Within PBEsol, the (110) facet of MgGeP2 (I-42d, tetragonal) (film 8.2 angstroms in thickness) is found to have a calculated direct gap Eg,dir of 1.038 eV. In the lab, bulk MgGeP2 (sphalerite, F-43m) shows a band gap of 2.0 eV.
The (110) facet of W2Cr5 (C2/m, monoclinic) (film 4.0 angstroms in thickness) was studied in r2SCAN (remark: doubtful), where its specific surface energy equals 3.4 J/m2.
Within r²SCAN+rVV10, the (11-20) facet of TiMoC (P3m1, trigonal) (film 4.5 angstroms in thickness) is found to have a work function φ of 3.6 eV.
The (10-10) surface of In3Al3SbP2As3 (P31m) (18.6 Å film) was studied in PBE, where its E_vac − E_VBM equals 4.8 eV.
The (11-20) facet of AgAl (P-6m2, hexagonal) (film 8.9 angstroms in thickness) was studied in PBE+D3(BJ) (remark: doubtful), where its near-Fermi-level density of states (DOS, window half-width ≈ 0.2 eV) equals 0.436 states/eV per atom.
Within PBEsol, IrCoGeSi (P21) is found to have a unit cell dimension a of 4.653 Å, a lattice parameter b of 4.618 Å, a c of 4.699 Å, a density ρ of 11.57 g/cm³, an average nearest-neighbor distance of 2.383 Å and a conventional unit-cell parameter β of 90.87 deg.
CrSiTe3 (R-3, rhombohedral) was studied in rVV10, where its unit cell dimension a equals 6.896 Å, its c equals 20.71 Å, its density ρ equals 5.407 g/cm³, its average nearest-neighbor distance equals 2.560 Å and its average interlayer distance d equals 6.902 Å. Measurements on it find a = 6.758 Å (hexagonal) and a density of 5.621 g/cm³ (hexagonal, calculated from X-ray cell).
Within r2SCAN, neutral Vac(Se) in a sheet of Hf3S4Se2 (pure-element reservoirs, 27-atom supercell) (remark: doubtful) is found to have a ΔEf of 3.8 eV.
FeCoB (Ima2, orthorhombic) was studied in PBEsol, where its magnetic moment equals 1.0 μ_B/atom.
Within PBE0, Sc2S3 (C2/m) is found to have a calculated widest DOS gap near the Fermi level EF of 2.470 eV and a calculated E_LUMO − E_HOMO of 2.470 eV. When Sc2S3 (Fddd) is measured, the band gap is 2.8 eV.
MgSnGe4O6 (Pmm2, orthorhombic) was studied in rev-vdW-DF2 (remark: doubtful: it includes the strain energy of another functional's geometry), where its formation enthalpy equals -1.5 eV per atom.
Within rev-vdW-DF2, a freestanding sheet of CuSnO2 (P4mm, tetragonal) (2 monolayers) (remark: doubtful) is found to have an energy of cleavage of 0.3 J/m2.